Calculated properties

## ordered GaP0.8Sb0.2 (I-4m2, No. 119), in the unit cell of Ga5As4Sb
HSE06 results
remark: without LO-TO splitting
highest zone-center phonon frequency: 345 cm⁻¹

## BaCaPd (P2_1/m, No. 11), in the unit cell of BaCaNi
PET-OMat-S (machine-learned potential) results
remark: without LO-TO splitting
highest zone-center phonon frequency: 185 cm⁻¹

## CsLaSeTe (R3m, No. 160)
r2SCAN results
remark: without LO-TO splitting
highest zone-center phonon frequency: 151 cm⁻¹

## NaSrInF6 (P312, No. 149), 10 GPa
PBEsol results
remark: without LO-TO splitting
highest zone-center phonon frequency: 542 cm⁻¹